DFT (r2SCAN) run on ordered InSe0.5S0.5 (#123) finished: net moment = 0.0 μB per atom
DFT (r2SCAN) run on LiZr2N3 (Immm) finished: net moment = 0.0 μB per atom
hybrid DFT (HSE06) run on CsInC2O6 (#148) finished: net moment = 0.0 μB per atom
DFT (r2SCAN) run on Rb2GeBr6 (Fm-3m) finished: net moment = 0.0 μB per atom